- m-ZrO₂ (001) slab in vacuum (P21/c, 6 cation layers), bare 2×1 supercell of 54 Å² with 1 Y substituting for Zr and 1 interstitial H, dopants in cation layer 2 from the surface: r²SCAN+rVV10 (remark: not checked against measurements) mean effective coordination number of Y 6.3, mean bond length of Y 2.309 Å, mean Bader charge of Y 2.24 e, shortest distance from Y to H 3.02 Å, mean change in the bond vectors far from the dopants 0.02 Å